First-principles data

Formula & Symmetry & System & measured & Theory & Remark & Result \\
\hline
VFe2PdPt5 & Fmm2 & - & - & MACE-MPA-0 (machine-learned potential) & - & volume 15 Å³/atom \\
Ag₄Mg₆Y & P6̄m2 & Ca_Mg center (4-fold site), 1 of 18 replaced & - & PBEsol & - & substitutional energy 0.2 eV \\
CdSe₂Te₃Zn₄ & R3m & - & - & PET-OMat-S (machine-learned potential) & - & heat of formation -0.5 eV per atom \\
F₅GeSb & P1 & Bi_Sb center (site 1 of 2), 1 of 4 replaced & - & rVV10 & - & substitutional energy -0.5 eV \\
scheelite-type BaWO4 & I41/a & Ru substituting for W, 1 in 4 & - & r2SCAN & doubtful & substitutional energy 6.4 eV \\
TaRu2In & P4/mmm & (110) surface, 9.0 Å film & - & r2SCAN & - & surface energy per unit area 2.1 J m⁻² \\
In3As2P & Cmc21 & - & - & PBEsol & - & polycrystalline longitudinal sound velocity 4.210 km s⁻¹; vt (polycrystal) 2.261 km s⁻¹; elastic-constant Debye temperature TD 249.8 K \\
Pb₃RuSn₅ & P6̄2m & - & - & MACE-MPA-0 (machine-learned potential) & - & single-crystal elastic constant C44 20.91 GPa; maximum zone-centre vibrational frequency of the computational cell 140.9 cm-1; Hill-averaged Poisson ratio 0.386; polycrystalline longitudinal sound velocity 2.833 km s⁻¹; vt (polycrystal) 1.222 km s⁻¹; elastic-constant Debye temperature TD 137.4 K \\
chalcopyrite AgAlSe2 & I-42d & - & - & GAM & - & G_Hill 17.85 GPa; isotropic Young's modulus in the Voigt–Reuss–Hill (VRH) scheme 47.03 GPa; single-crystal elastic constant C11 61.24 GPa; single-crystal elastic constant C12 33.45 GPa; single-crystal elastic constant C13 35.87 GPa; single-crystal elastic constant C33 54.15 GPa \\
Ru₆Ta₃Ti₂W & Imm2 & - & - & PET-OMat-S (machine-learned potential) & - & vt (polycrystal) 2.684 km s⁻¹; elastic-constant Debye temperature TD 359.9 K \\
AlGa₄InSb₆ & Pm & neutral Sb_Ga center (site 2 of 4), 24-atom simulation cell & - & r2SCAN & - & avg. 1NN radial relaxation around the defect (+ outward, − inward) 0.250 angstrom; max. displacement of host atoms 0.822 angstrom \\
chalcopyrite CuInTe₂ & - & Ca_In center, 1 of 8 replaced & undoped CuInTe2 (chalcopyrite, I-42d): band gap = 0.95 eV (298 K) & r2SCAN & - & calculated maximum bandgap in the neighbourhood of the Fermi energy 0.516 eV; calculated gap between the highest occupied and lowest unoccupied levels 0.000 eV \\
PtNi6Ge & P-6m2 & neutral Ni vacancy (site 2 of 2), 24-atom cell & - & PBEsol & - & DOS within ~0.4 eV of EF 1.451 states/eV per atom; DOS spin polarization near EF -16.61 %; total magnetic moment per cell 3.807 Bohr magnetons; largest atomic spin magnetic moment 0.277 Bohr magnetons \\
Co₃Ni₂Pd(112̄0) surface & P6̄m2 & film thickness 6.3 Å & - & r2SCAN & - & electron work function 4.5 eV \\
calcium titanate-type Al₂MgO₄ & - & vanadium atom occupying an aluminum lattice site, 1 of 12 replaced & - & r2SCAN+D3(BJ) & - & total magnetic moment per cell 2 Bohr magnetons; largest atomic spin magnetic moment 1.571 Bohr magnetons \\
AsPdS & P2₁3 & Te_S center, 1 of 8 replaced & - & r2SCAN & - & a 6.047 angstrom; doped-site bond distance d_avg, averaged over the 4 nearest neighbours 2.614 angstrom; relative change in volume per atom 2.791 % \\
RhTi₂(001) surface & I4/mmm & film thickness 19.4 Å & - & r2SCAN+D3(BJ)-ATM & - & electron work function 4.2 eV \\
GeO₈SrV₂ & P3̄ & neutral v_V center, 36-site supercell, all Δμ = 0 relative to the elemental phases & - & r2SCAN & - & formation enthalpy 12.4 eV \\
Co₃Ru₅(112̄0) surface & P3m1 & film thickness 6.6 Å & - & r2SCAN & - & DOS within ~0.2 eV of EF 1.053 states/eV per atom; DOS spin polarization near EF -5.79 %; largest atomic spin magnetic moment 2.155 Bohr magnetons \\
delta-GaSe & - & - & GaSe (phase not stated): formation enthalpy = -158.99 kJ/mol (298 K) & PBEsol+D3(BJ) & - & heat of formation -0.5 eV per atom \\
Cs₂I₆LiY & Fm3̄m & neutral V_Y center, 40-site supercell, all Δμ = 0 relative to the elemental phases & - & MACE-MPA-0 (machine-learned potential) & - & formation enthalpy 7.6 eV \\
Se₄TeV & C2/m & two-dimensional crystal, 2 ML & - & LDA & - & DOS within ~0.2 eV of EF 0.495 states/eV per atom; DOS spin polarization near EF 89.16 %; largest atomic spin magnetic moment 1.174 Bohr magnetons \\
Lu₅Si₃ & P6₃/mcm & neutral V_Si center, 32-atom simulation cell & - & r2SCAN+D3(BJ)+SOC & - & DOS within ~0.4 eV of EF 0.544 states/eV per atom \\
Mg₂S₂SeZn(110) surface & Cmc2₁ & film thickness 12.0 Å & - & LDA & - & surface energy per unit area 0.6 J m⁻² \\